* CaZrNb<sub>2</sub>O<sub>8</sub> in I-4m2: AM05 computed direct gap E<sub>g</sub>,dir 3.194 eV
* Ba<sub>4</sub>AgAuO<sub>6</sub> in Cmcm: sX-LDA computed direct gap E<sub>g</sub>,dir 2.926 eV